First-principles data

We ran DFT-r2SCAN on La6ZnGa5 [Immm] and found that its electron occupation of the 4s subshell per gallium atom is 1.2, its mean energy of the filled gallium 4s states measured from the Fermi level is -5.80 eV, its electron occupation of the 4p subshell per gallium atom is 2.0 and its mean energy of the filled gallium 4p states measured from the Fermi level is -1.32 eV.
When CaLa4Y3Te8 [R-3m, #166] is calculated with r²SCAN+rVV10, the electron occupation of the 5d subshell per lanthanum atom is 2.3, the electron occupation of the 4f subshell per lanthanum atom is 0.2, the mean energy of the filled lanthanum 4f states measured from the Fermi level is -2.01 eV, the electron occupation of the 4d subshell per yttrium atom is 2.2, the electron occupation of the 5s subshell per tellurium atom is 1.6 and the mean energy of the filled tellurium 5s states measured from the Fermi level is -12.54 eV.
When K2Pa2UTe6 [C2/m, #12] is calculated with r²SCAN+rVV10, the electron occupation of the 3p subshell per potassium atom is 6.0, the mean energy of the filled potassium 3p states measured from the Fermi level is -15.09 eV, the electron occupation of the 6d subshell per protactinium atom is 2.5, the electron occupation of the 5f subshell per protactinium atom is 1.8, the mean energy of the filled protactinium 5f states measured from the Fermi level is -0.92 eV and the electron occupation of the 6d subshell per uranium atom is 2.2.
When Cr4Mn3 [I4/mmm, #139] is calculated with DFT-r2SCAN, the electron occupation of the 3d subshell per chromium atom is 5.1, the mean energy of the filled chromium 3d states measured from the Fermi level is -2.65 eV, the electron occupation of the 3d subshell per manganese atom is 5.5 and the mean energy of the filled manganese 3d states measured from the Fermi level is -3.50 eV.
When CsRb2HgF5 [I4/mcm, #140] is calculated with DFT-r2SCAN, the electron occupation of the 5p subshell per cesium atom is 5.9, the barycentre of the filled part of the Cs 5p band referenced to the valence band edge E_v is -6.27 eV, the electron occupation of the 4p subshell per rubidium atom is 6.0, the barycentre of the filled part of the Rb 4p band referenced to the valence band edge E_v is -8.09 eV, the electron occupation of the 5d subshell per mercury atom is 9.9 and the barycentre of the filled part of the Hg 5d band referenced to the valence band edge E_v is -4.97 eV.
When RbAg2Sc3Te6 [C2/m, #12] is calculated with r²SCAN+rVV10, the electron occupation of the 5s subshell per tellurium atom is 1.8, the barycentre of the filled part of the Te 5s band referenced to the valence band edge E_v is -11.13 eV, the electron occupation of the 5p subshell per tellurium atom is 4.7 and the barycentre of the filled part of the Te 5p band referenced to the valence band edge E_v is -2.60 eV.
When Na2YInO4 [P2/m, #10] is calculated with DFT-r2SCAN, the electron occupation of the 4d subshell per yttrium atom is 1.2, the barycentre of the filled part of the Y 4d band referenced to the valence band edge E_v is -1.92 eV, the electron occupation of the 5s subshell per indium atom is 0.6, the barycentre of the filled part of the In 5s band referenced to the valence band edge E_v is -4.49 eV, the electron occupation of the 5p subshell per indium atom is 0.7 and the barycentre of the filled part of the In 5p band referenced to the valence band edge E_v is -2.29 eV.
When Fe5V14O32 [P1] is calculated with r²SCAN+U, the electron occupation of the 3d subshell per iron atom is 5.8, the mean energy of the filled iron 3d states measured from the Fermi level is -5.98 eV, the electron occupation of the 3d subshell per vanadium atom is 3.0, the mean energy of the filled vanadium 3d states measured from the Fermi level is -3.73 eV, the electron occupation of the 2p subshell per oxygen atom is 5.0 and the mean energy of the filled oxygen 2p states measured from the Fermi level is -4.81 eV.